Computed values

TiIr3O8 in Cmmm, -1% uniaxial strain along [001] | SevenNet-0 (machine-learned potential) | volume: 11.0 Å³/atom